Calculated properties

RuI₃ (P3̄1m), two-dimensional (2D) nanosheet, N = 2 layers by HSE06+D3(BJ) -> net magnetic moment μ 0.25 Bohr magnetons per atom
Ni₂CuAl₄ (Amm2) by DFT (r2SCAN) -> lattice parameter along the a axis 2.952 angstrom, unit cell dimension b 2.749 angstrom, lattice parameter c 22.61 angstrom, ρ 5.227 g/cc, average nearest-neighbour interatomic distance 2.490 angstrom, minimum interatomic distance 2.457 angstrom
Cs₂Rb₂OAt₂ (I4/mmm), (100) face, 8.5 Å thin film by hybrid DFT (HSE06) -> surface energy σ 0.15 J m⁻²
CsCl-type CaPd (Pm3̄m), neutral boron in an interstitial position, calculated in a cell of 32 atoms by DFT (r2SCAN) -> largest host-atom relaxation distance 0.171 angstrom
TiRh₃ (Pm3̄m), palladium-on-rhodium substitution, 1 of 24 replaced by HSE12s -> DOS within ~0.4 eV of EF 0.552 states/eV per atom
Y₄PtCu₃ (Pmm2) by HISS+SOC -> calculated bandgap energy 0.00 eV
SrNiZnGe₂ (F222) by PBEsol+DMFT -> largest persistent d-electron local moment in the paramagnet 0.070 μB, maximum short-time (τ = 0) d-shell moment 0.955 μB, mass enhancement factor 1.191
Cd2GeSiP4 (I-4) by hybrid DFT (HSE06) -> c44 56.04 GPa, ν (Hill average) 0.276, polycrystalline longitudinal elastic wave velocity vl 5.617 km s⁻¹, aggregate shear-wave velocity VS 3.126 km s⁻¹, Debye temperature ΘD from the average sound velocity 370.9 K